First-principles data

Neutral Hg$_{Zn}$ (site 1 of 5) in Zn$_{5}$HgCdTe$_{7}$ [R3m] (42-atom cell, chemical potentials of the pure elements) was studied in MACE-MPA-0 (machine-learned potential), where its E$_{f}$ equals 0.65 eV. Within r2SCAN, a neutral O interstitial in TiIrP [Pnma] (24-atom cell, from the pure elements) is found to have an E$_{f}$ of -0.60 eV. A neutral Ga vacancy (4-fold site) in Ba2Au4Ga3Sn [P-4m2] (30-atom cell, from the pure elements) was studied in MACE-MPA-0 (machine-learned potential), where its E$_{f}$ equals 0.63 eV. Neutral V$_{Sb}$ (8-fold site) in ZnSrSb$_{2}$ [P4/nmm] (32-atom cell, chemical potentials of the pure elements) was studied in r²SCAN+SOC (remark: doubtful: it includes the strain energy of another functional's geometry), where its E$_{f}$ equals 1.20 eV. Within PET-OMat-S (machine-learned potential), a neutral Ga vacancy in V5Ga2Si [Fmmm] (32-atom cell, from the pure elements) is found to have an E$_{f}$ of 1.78 eV. Within r2SCAN, neutral Si$_{Zn}$ (4-fold site) in Al$_{4}$Zn$_{3}$Sr$_{2}$Si [P-4m2] (30-atom cell, chemical potentials of the pure elements) is found to have an E$_{f}$ of 0.17 eV. Within PBEsol, a neutral C-on-Ge antisite in Sn2Si4C5Ge [P2] (48-atom cell, from the pure elements) is found to have an E$_{f}$ of -1.61 eV. Within LDA, a neutral Se vacancy in ZnCd3Se4 [P-43m] (32-atom cell, from the pure elements) (remark: doubtful: it includes the strain energy of another functional's geometry) is found to have an E$_{f}$ of 3.19 eV. Within r2SCAN, neutral O$_{i}$ in In$_{4}$Pd$_{5}$Sc [P4/mmm] (40-atom cell, chemical potentials of the pure elements) is found to have an E$_{f}$ of -3.74 eV. Neutral Ti$_{Hf}$ (site 1 of 3) in Ti$_{2}$Hf$_{5}$C$_{7}$ [P-1] (42-atom cell, chemical potentials of the pure elements) was studied in PBEsol, where its E$_{f}$ equals 0.37 eV. Within MS1, neutral V$_{Sb}$ (site 1 of 5) in In$_{7}$P$_{2}$Sb$_{5}$ [Cm] (42-atom cell, chemical potentials of the pure elements) (remark: doubtful: it includes the strain energy of another functional's geometry) is found to have an E$_{f}$ of 2.03 eV. Within PBEsol, neutral V$_{Sb}$ (next to 5 La and 1 Y) in YLa$_{3}$Sb$_{4}$ [Cmmm] (32-atom cell, chemical potentials of the pure elements) is found to have an E$_{f}$ of 3.02 eV. Neutral Ga$_{Zn}$ (next to 4 Mg and 8 Pd) in GaZn$_{2}$Pd$_{4}$Mg [P4/mmm] (32-atom cell, chemical potentials of the pure elements) was studied in PET-OMat-S (machine-learned potential), where its E$_{f}$ equals -0.04 eV. Within r2SCAN, a neutral Pd vacancy (site 1 of 5) in Mn3Pd12Sb [P4/mmm] (32-atom cell, from the pure elements) is found to have an E$_{f}$ of 1.51 eV. Neutral V$_{Si}$ (site 1 of 2) in SrSi$_{2}$ [R-3m] (supercell of 24 atoms, under silicon-rich conditions) was studied in rev-vdW-DF2 (remark: doubtful: it includes the strain energy of another functional's geometry), where its E$_{f}$ equals 2.33 eV. Within PET-OMAD-S (machine-learned potential), neutral V$_{Na}$ (site 2 of 2) in Na$_{2}$GeHfSe$_{4}$ [P2/m] (32-atom cell, chemical potentials of the pure elements) is found to have an E$_{f}$ of 1.67 eV. Within r²SCAN+rVV10, neutral W$_{S}$ in W$_{3}$TaS$_{2}$Se$_{6}$ [Pmm2] (24-atom cell, chemical potentials of the pure elements) is found to have an E$_{f}$ of 5.09 eV. A neutral S vacancy (site 3 of 5) in Pb5SnS5Se [Pm] (24-atom cell, from the pure elements) was studied in r2SCAN, where its E$_{f}$ equals 2.34 eV. Within PBEsol, neutral Eu$_{i}$ in GaEuGe [P6$_{3}$/mmc] (36-atom cell, chemical potentials of the pure elements) is found to have an E$_{f}$ of 0.88 eV. Neutral B$_{i}$ in Rh$_{3}$MgB [Amm2] (30-atom cell, chemical potentials of the pure elements) was studied in r2SCAN, where its E$_{f}$ equals -0.08 eV. Within LDA, neutral V$_{Sb}$ (site 1 of 5) in Ga$_{6}$PSb$_{5}$ [P3m1] (36-atom cell, chemical potentials of the pure elements) (remark: doubtful: it includes the strain energy of another functional's geometry) is found to have an E$_{f}$ of 2.98 eV. Within mBEEF, neutral V$_{Cs}$ in GaCsSe$_{2}$ [C2/c] (32-atom cell, chemical potentials of the pure elements) (remark: doubtful: it includes the strain energy of another functional's geometry) is found to have an E$_{f}$ of 3.99 eV. Neutral C$_{i}$ in CuAgZr [P-6m2] (36-atom cell, chemical potentials of the pure elements) was studied in r²SCAN+SOC (remark: doubtful: it includes the strain energy of another functional's geometry), where its E$_{f}$ equals 1.11 eV. Within rev-vdW-DF2, neutral V$_{S}$ in Cd$_{2}$PbSTe$_{2}$ [P3m1] (24-atom cell, chemical potentials of the pure elements) (remark: doubtful: it relaxed to a cell whose proportions differ from the given one's by over 8%) is found to have an E$_{f}$ of 1.79 eV.